Computed values

## FeSb2, (001) film, about 8 Å thick, with Co for the outermost Fe
PBE results
work function: 4.36 eV

## (010)-oriented orthorhombic Ta3WMo2 surface (Amm2), t_film = 9.6 Å
r²SCAN results
work function: 3.88 eV

## (001)-oriented monoclinic TaW2Mo surface (C2/c), t_film = 6.8 Å
PBEsol results
work function: 4.78 eV

## hexagonal WSTe (P63mc), free-standing 2D crystal, 4-layer stack
r²SCAN results
remark: doubtful
work function: 3.12 eV

## Pb2CGe (P63mc), (10-10) surface, 3.6 Å film
PBEsol results
work function: 4.16 eV

## (11-20)-oriented trigonal FeMo2 surface (P-3m1), t_film = 10.9 Å
PBEsol results
work function: 4.74 eV

## (110)-oriented cubic NiMg surface (Pm-3m), t_film = 12.8 Å
r2SCAN+rVV10 results
work function: 4.04 eV

## titanium monosilicide, (010)-oriented film, t ≈ 10 Å, outermost Ti atoms replaced with Hf
PBE results
work function: 3.43 eV

## (100)-oriented orthorhombic ScVSn2 surface (Pmn21), t_film = 6.4 Å
LDA results
work function: 3.69 eV

## (001)-oriented β-tin surface (I41/amd), t_film = 4.0 Å
PBEsol results
remark: doubtful
work function: 4.60 eV
measured: Sn (I41/amd): work function 4.35 eV

## (110)-oriented rock-salt lanthanum arsenide surface, t_film = 6.6 Å
PBE results
work function: 3.34 eV

## (110)-oriented zinc-blende indium bismuthide surface, t_film = 19.3 Å
PBE results
work function: 4.14 eV